DFT results

tetragonal Au₂InY₃ (P4/mmm, tetragonal), (100) plane strained biaxially by +1% / WC / volume: 23.4 Å³/atom
hexagonal zirconium monoxide, under uniaxial strain of +1.6% in the [11̄00] direction / PET-MAD-S 1.6 (machine-learned potential) / strain energy: 3.013 meV/atom / uniaxial normal stress (compression negative): 4.614 GPa
RbAsF4 (C2) / r2SCAN / static εr: 6.0
LuInOSe2 (P4/nmm) / HSE06 / calculated direct band gap: 1.483 eV / shear modulus (VRH average): 31.47 GPa / Young's modulus E in the Hill approximation: 83.44 GPa / Poisson's ratio (Hill): 0.326 / longitudinal sound speed in the polycrystalline material: 4.047 km/s / transverse wave speed cT in a polycrystalline solid: 2.057 km/s
PbSnTeSe (P21/m), +3.6% shear strain between [100] and [010] / r2SCAN (remark: without LO-TO splitting) / top zone-centre optical mode: 125 cm^-1
rhombohedral boron subphosphide (R3̄m, rhombohedral), 15 GPa / PBEsol / lowest q = 0 optical phonon frequency ν_opt (minus sign if imaginary): 323.2 cm^-1 / lattice thermal conductivity (κxx + κyy + κzz)/3 at 300 K: 251.0 W/(m·K) / 300 K lattice thermal conductivity (LTC) transverse to the c axis: 267.2 W/(m·K) / c-axis component of the lattice thermal conductivity tensor at 300 K: 218.6 W/(m·K) / isotopically pure lattice thermal conductivity κ_pure at 300 K, averaged over x, y and z: 285.6 W/(m·K) [measured: B6P (boron carbide type, R-3m) at ambient pressure: thermal conductivity = 38 W/(m K) (polycrystal, 300 K)]
Ca2Y6Ga3Si (I4mm) / r2SCAN / lowest q = 0 optical phonon frequency ν_opt (minus sign if imaginary): 49.92 cm^-1
cubic CoRh₃ (Pm3̄m, cubic) / OFR2 / average DOS within approximately ±0.2 eV of the Fermi level: 1.344 states/eV per atom / mean Fermi speed: 3.730 10⁵ m/s / spin polarization near the Fermi level: -10.59 % / maximum atom-resolved spin moment: 1.925 Bohr magnetons
cubic AlCaMgZn (F4̄3m, cubic), 4.5 GPa / HSE06 / lowest q = 0 optical phonon frequency ν_opt (minus sign if imaginary): 133.3 cm^-1
tetragonal Li₂N₂Si (I4/mmm, tetragonal) / AM05 / electron effective mass m*: 0.36 m0
NbV3C4 (Pmm2) / vdW-DF-C09 / volume: 11.9 Å³/atom
Ir2In3 (P-3m1) / PBEsol / lowest q = 0 optical phonon frequency ν_opt (minus sign if imaginary): 91.00 cm^-1 / ρph(300 K) in the ab plane: 14.61 μΩ cm / c-axis electron-phonon resistivity at 300 K: 29.08 μΩ cm / electron-phonon mass enhancement parameter λ: 0.417 / electron MFP at 300 K: 6.994 nm